B2 NiAl [Pm-3m], (110) surface, 8.1 Å film / RPBE (remark: doubtful: it includes the strain energy of another functional's geometry) / surface energy 1.36 J/m2